monoclinic ordered CdS0.75Te0.25 (Cm, no. 8) / PET-MAD-S 1.6 (machine-learned potential) / mean atomic volume: 27.6 Å³/atom
orthorhombic CuAg (Pmma, no. 51) / PBEsol / mean density of states in a window of roughly ±0.4 eV centred on E_F: 0.321 states/eV per atom / ΔH_mix from the P63/mmc end members Ag and Cu: 91.80 meV atom⁻¹
Ni5Ge (C2/m), (100) surface, 14.7 Å film / r²SCAN / mean density of states in a window of roughly ±0.2 eV centred on E_F: 0.911 states/eV per atom / electron spin polarization in an energy window around E_F: -51.07 % / largest local spin magnetic moment μ_spin: 0.618 Bohr magnetons
Zr2AlSi2 (C2/c), (010) surface, 5.2 Å film / r²SCAN (remark: doubtful: the k-mesh, or the interpolation on it, may be too coarse) / workfunction: 3.85 eV
γ-trisilicon tetranitride (Fd-3m, no. 227), Mg replacing Si (6-fold site), 16.7% Mg doping / TPSS / total spin magnetic moment of the cell: 1.991 Bohr magnetons / largest local spin magnetic moment μ_spin: 0.236 Bohr magnetons
tetragonal Cs2AuH5 (I4mm, no. 107), (100)-oriented surface, 15.5 Å thin film / HSEsol / computed VBM–CBM gap: 2.24 eV
orthorhombic CoGeTe (Pbca, no. 61), neutral Ge monovacancy, 24 atoms per supercell, pure elements as reference / optPBE-vdW (remark: doubtful: it includes the strain energy of another functional's geometry) / E_f: 2.21 eV
monoclinic ordered In0.4Al0.6N (C2, no. 5), (100)-oriented surface, 14.6 Å thin film / PBEsol / CBM depth below vacuum: 3.51 eV
cubic K2NbSnO6 (Fm-3m, no. 225), vanadium replacing Nb, 1 of 4 replaced / HSE06 / mean density of states in a window of roughly ±0.4 eV centred on E_F: 0.211 states/eV per atom / electron spin polarization in an energy window around E_F: -92.71 % / total spin magnetic moment of the cell: 4 Bohr magnetons / largest local spin magnetic moment μ_spin: 0.369 Bohr magnetons
tetragonal Zr2Ti2GeSi (P4mm, no. 99), In replacing Si, 1 of 4 replaced / LDA (remark: doubtful: it includes the strain energy of another functional's geometry) / substitutional energy: 2.13 eV
WRh3 (P63/mmc), Ru substituting for Rh, 1 in 18 / r²SCAN / length of lattice vector a: 5.462 Å / cell length c: 4.343 Å / average nearest-neighbor distance at the 12-coordinate dopant site: 2.700 Å / per-atom volume change ΔV/V_0: -0.048 %
orthorhombic Sc3Ir2Cu (Cmmm, no. 65), (100)-oriented surface, 4.6 Å thin film / HSE06 / workfunction: 3.27 eV
InVSe2 (P-6m2), Cd substituting for In, 1 in 9 / r2SCAN+SOC (remark: doubtful: it includes the strain energy of another functional's geometry) / substitutional energy: 0.17 eV
Nb4W3 (R-3m), (0001) surface, 19.4 Å film / WC (remark: doubtful: it includes the strain energy of another functional's geometry) / surface energy σ: 3.51 J m⁻²
cubic Fe12PtPd3 (Im-3m, no. 229), Au replacing Pd, 1 of 6 replaced / r²SCAN (remark: doubtful: it includes the strain energy of another functional's geometry) / substitutional energy: 0.33 eV
rhombohedral TiGaF6 (R-3, no. 148), Sn replacing Ti, 1 of 4 replaced / r²SCAN / length of lattice vector a: 5.073 Å / cell length c: 13.96 Å / average nearest-neighbor distance at the 6-coordinate dopant site: 2.312 Å / per-atom volume change ΔV/V_0: 4.357 %